| Crystal | Space group | Case | Method | Remark | Local magnetic moment of the Co defect atom, positive when parallel to the cell's total moment [μB] |
|---|---|---|---|---|---|
| zirconium disilicide | Cmcm | Co on the Si site, 4c Si position, closest atom Si at 2.60 Å | DFT (PBEsol) | it's magnetic in only some functionals | 0.00 |
| zirconium trialuminide | I4/mmm | Co on the Al site, Al site (4c) in the ZrAl3-type structure | DFT (PBEsol) | - | 0.86 |